Computed values

Mn2CoSn (Imm2)
functional: r2SCAN meta-GGA
energy of formation: -0.03 eV per atom

Y4Ni3Ge12 (Pmm2)
functional: r2SCAN meta-GGA
energy of formation: -0.57 eV per atom

K3CaPu2O9 (P-3m1)
functional: r2SCAN meta-GGA
energy of formation: -2.55 eV per atom

Fe3Zn2 (P-1)
functional: r2SCAN meta-GGA
energy of formation: 0.03 eV per atom